crystal, space group, system, method, result
VB₂ (vanadium diboride), -, "(11-20)-oriented film, around 8 angstroms thick, outermost vanadium swapped out for chromium", DFT (PBE), net magnetic moment 0.2 μB per atom
MoP, P-6m2, "(11-20) surface, 8.0 Å film", DFT (LDA), work function 4.8 eV
orthorhombic AlB₂P₂As, Imm2, -, DFT (PBEsol), lattice constant a 3.413 Å; lattice constant b 3.436 Å; lattice constant c 15.25 Å; density 3.445 g/cm³; mean distance to the nearest neighbour 2.079 Å; shortest distance between two atoms 2.019 Å
orthorhombic ordered Si₁.₅Ge₀.₅C, Imm2, "P dopant on a C site, 10% P doping", DFT (r2SCAN), density of states within about 0.4 eV of the Fermi level 0.105 states/eV per atom